First-principles data

SrAgAlF6 (No. 163) by r2SCAN with spin–orbit coupling -> hole-band spin splitting 0.00 meV, k-linear spin-splitting coefficient of the valence band 0.00 eV Å, CB spin splitting 0.00 meV, spin-splitting parameter α of the conduction band 0.00 eV Å
Ba2AgIn3Sn4 (P-4m2) by DFT-r2SCAN -> unscreened free-electron (Drude) plasma energy 4.29 eV, minimum Drude plasma frequency over polarization directions 1.46 eV, lowest plasmon energy 10.73 eV, −ε′/ε″ (633 nm) 0.02, absorptance averaged over the solar spectrum in the opaque limit 40 %, visible light transmittance of a 10 nm film 20 %
CaSn3Br8 (R-3m) by r2SCAN+rVV10 shifted to the HSE06 gap -> static index of refraction (electronic only) 2.18, high-frequency dielectric constant 4.77, refractive index n (λ = 589 nm) 2.30, double refraction at long wavelengths 0.089, Δn(589 nm) 0.097, constringence 13
MnPt2Au6 (No. 12) by DFT-r2SCAN -> average QTAIM atomic volume of Mn 10.4 Å3, average QTAIM atomic volume of Pt 17.8 Å3, average QTAIM atomic volume of Au 17.4 Å3
Cu2PdTe6 (No. 162) by r2SCAN+rVV10 -> G 25.8 GPa, tensile modulus 69.2 GPa, Poisson's coefficient ν 0.34, mass density 7.79 g/cm3, hydrostatic bulk modulus 72.2 GPa, universal elastic anisotropy index 1.1
CsRb3Th2Te6 (No. 12) by r2SCAN+rVV10 -> atomic volume 42.7 A^3/atom
Mg2Rh3Bi (No. 164) by DFT-r2SCAN -> average partial charge on magnesium by Bader partitioning 1.60 e, average partial charge on rhodium by Bader partitioning -1.17 e, average partial charge on bismuth by Bader partitioning 0.31 e
V2MnIr3 (Cmmm) by DFT-r2SCAN -> C44 168 GPa, C55 173 GPa, C66 206 GPa
Ba7Sc6Al2O19 (No. 194) by DFT-r2SCAN -> average QTAIM atomic volume of Ba 24.3 Å3, average QTAIM atomic volume of Sc 8.4 Å3, average QTAIM atomic volume of Al 3.4 Å3, average QTAIM atomic volume of O 14.9 Å3
SrPd6Pt6 (No. 71) by DFT-r2SCAN -> absorption cross section per unit volume of a small sphere in water from 400 to 700 nm 16 μm²/μm³, absorption cross section per unit volume of a small sphere in water from 700 to 1350 nm 3.2 μm²/μm³
ZrTi2Ni4As4 (No. 6) by DFT-r2SCAN -> nearest-neighbour Ni–As distance 2.30 Å, nearest-neighbour Zr–As distance 2.60 Å, nearest-neighbour Ti–As distance 2.62 Å
La2Fe2Sn2C (No. 12) by DFT-r2SCAN -> electronic density of states at the Fermi level N(EF) 0.17 per eV per atom